Computed values

trigonal Mg₄H₂O₅ (P3̄m1, no. 164), 2D form, 1 layer thick by DFT-LDA -> electron affinity 1.13 eV
orthorhombic Fe₂OSe (Cmmm, no. 65), bromine atom occupying an oxygen lattice site, substituted fraction x = 1/8 by DFT (PBEsol) -> density of states within about 0.4 eV of the Fermi level 0.945 states/eV per atom, spin polarisation near the Fermi level 1.78 %, net spin moment of the cell 1.275 μB, largest spin moment on one atom 2.774 μB